First-principles data

## Ni3In2Sb (P6/mmm)
DFT (PBEsol) results
elastic constant C33: 209.2 GPa
elastic constant C44: 50.68 GPa
isotropically averaged Drude plasma energy: 5.126 eV
Drude ħω_p (ab-plane component): 4.232 eV
ħω_p,c: 6.557 eV
ρ × λ (directional average): 10.34 10⁻¹⁶ Ω m²

## CsIrTe2 (R-3m)
DFT (PBEsol) results
remark: doubtful
total (electronic + ionic) dielectric constant: 16.0

## NbWVC3 (Amm2)
MS-B86bl results
density of states within about 0.2 eV of the Fermi energy: 0.690 states/eV per atom

## BaSrNi4 (Immm)
HISS results
calculated band-gap energy: 0.00 eV

## Li2InGaTe4 (I-4)
PET-OMat-S (machine-learned potential) results
cell volume per atom: 32.5 Å³/atom

## Ga5N3As2 (R3m), on the lattice of Ga5N3P2
AM05 results
density of states within about 0.2 eV of the Fermi energy: 0.078 states/eV per atom

## MoO3 (P6_3)
DFT (PBEsol) results
frequency of the lowest Γ-point optical mode (negative values denote imaginary frequencies): 154.1 cm^-1

## GaAl2B2N5 (Cm), [001], [010] shear strain component = +5.4%
HSE06 hybrid DFT results
remark: without LO-TO splitting
highest optical phonon frequency at Γ: 1034 cm^-1

## KMg4SbBi2 (P4/mmm)
HSE06 hybrid DFT results
calculated minimum direct energy gap: 1.226 eV

## CdMgSSe (P3m1)
MS-B86bl results
enthalpy of formation: -0.94 eV per atom

## BeCdHgTe3 (Cm)
PET-OMAD-S+D3(BJ) (machine-learned potential) results
modulus of rigidity (Hill average): 17.32 GPa
Young's modulus E in the Hill approximation: 46.66 GPa
polycrystalline Poisson's ratio ν (Hill average): 0.347
aggregate compressional wave velocity V_P: 3.289 km s⁻¹
v_t (polycrystal): 1.592 km s⁻¹
Θ_D (elastic): 174.3 K

## KCu3O2 (P2)
r²SCAN+rVV10 results
electron band mass: 1.18 m₀

## V2Ir3Al (P4/mmm)
r2SCAN meta-GGA results
ρ_0λ along c: 12.94 10⁻¹⁶ Ω m²

## Mg2Cd3S5 (I-4m2)
r2SCAN meta-GGA results
calculated band-gap energy: 2.34 eV

## LaHTeSe (Pm)
WC results
cell volume per atom: 26.2 Å³/atom

## Zn2Ge2P2SbAs (P1)
r2SCAN meta-GGA results
remark: doubtful
electron band mass: 0.08 m₀

## Cs3K3TeS2Se3 (R3)
HISS results
remark: doubtful
m_h* (harmonic average over directions): 3.252 m₀

## Ba2PtZnN (P4/mmm)
r2SCAN meta-GGA results
cell volume per atom: 26.2 Å³/atom

## wurtzite CdSe, -0.5% isotropic strain within the (0001) plane
DFT (PBEsol) results
remark: without LO-TO splitting
highest optical phonon frequency at Γ: 187 cm^-1

## Ta2WTiC4 (Amm2)
DFT (PBEsol) results
cell volume per atom: 10.9 Å³/atom

## LaYGaAl (Amm2)
DFT-LDA results
enthalpy of formation: -0.49 eV per atom

## Rb2BiSbO4 (C2), -1.5% uniaxial strain along [100]
CHGNet 0.3.0+D3(BJ) (machine-learned potential) results
ΔE vs. the undeformed cell: 0.383 meV atom⁻¹
applied uniaxial stress (σ > 0 for tension): -0.415 GPa

## MgGa2SiN4 (I-42m), at a pressure of 6 GPa
DD-r²SCANH results
calculated minimum direct energy gap: 5.387 eV

## Cd3Zn2Se2Te3 (Imm2)
Stillinger-Weber (force field) results
frequency of the lowest Γ-point optical mode (negative values denote imaginary frequencies): 42.40 cm^-1

## KLi2P (R3m)
PBEsol+D3(BJ)+SOC results
calculated minimum direct energy gap: 0.381 eV

## CaMgScIn (F-43m)
SOGGA results
density of states within about 0.2 eV of the Fermi energy: 0.661 states/eV per atom
average band velocity magnitude at E_F: 2.918 10⁵ m/s
modulus of rigidity (Hill average): 30.72 GPa
Young's modulus E in the Hill approximation: 76.01 GPa
elastic constant C11: 67.04 GPa
elastic constant C12: 38.78 GPa

## Zn4Al3GaAs4O4 (P1)
r2SCAN meta-GGA results
m_h* (harmonic average over directions): 0.711 m₀

## GaAlBN3 (Imm2)
DFT (PBEsol) results
electron band mass: 0.42 m₀

## Sc2In3Ga3N8 (P3m1)
PET-MAD-S 1.6 (machine-learned potential) results
frequency of the lowest Γ-point optical mode (negative values denote imaginary frequencies): 42.25 cm^-1

## K3NaCl4 (Cmmm)
MACE-MPA-0 (machine-learned potential) results
cell volume per atom: 30.4 Å³/atom

## TaZrB4 (P6/mmm)
DFT (PBEsol) results
calculated band-gap energy: 0.00 eV

## HfRh6Ga (P4/mmm)
DFT-LDA results
calculated band-gap energy: 0.00 eV